First-principles data

With RPBE//rev-vdW-DF2, we obtain for the reaction Cu(hfac)(cod)* + H* → Cu(cod)* + Hhfac* on Al-terminated θ-CuAl2(001) (Hhfac: hexafluoroacetylacetone (enol), cod: 1,5-cyclooctadiene, hfac: hexafluoroacetylacetonate) (remark: a bond is so stretched that an adsorbate may be little more than its pieces; the barrier may be far too high, as the path may not begin at the reactant's lowest pose; only an estimate, as no saddle converged) an activation barrier from the separately adsorbed reactants of 1.04 eV.